{"formula": "SiH₃SiH₂ adsorbed on the Br-precovered Si-terminated C54-TiSi₂(111) surface (8.8 Br/nm²)", "case": "1.36 nm² surface supercell", "xc": "rev-vdW-DF2", "remark": "the surface itself rearranges; the layer rearranges into a higher form than its reference, and a lower one may exist; an adsorbed state may be short-lived; the layer has a lower arrangement that the search missed; the search may have missed a lower arrangement of the layer; may include a further rebuilding of the surface; the layer is metastable", "shortest bond from adsorbate Si to surface Si [Å]": 2.38, "d_min(Si–Ti), adsorbate Si to surface Ti [Å]": 3.06, "d_min(H–Ti), adsorbate H to surface Ti [Å]": 1.98, "largest Si-H bond length inside the adsorbate [Å]": 1.57, "r(Si–Si) within the adsorbate [Å]": 2.37}
{"formula": "SiH₃SiH₂ on Si-terminated Mo₃Si(110)", "xc": "rev-vdW-DF2", "remark": "an adsorbate has partly split", "shortest bond from adsorbate Si to surface Si [Å]": 2.31, "d_min(Si–Mo), adsorbate Si to surface Mo [Å]": 2.50, "d_min(H–Mo), adsorbate H to surface Mo [Å]": 1.83, "largest Si-H bond length inside the adsorbate [Å]": 1.69, "r(Si–Si) within the adsorbate [Å]": 2.71}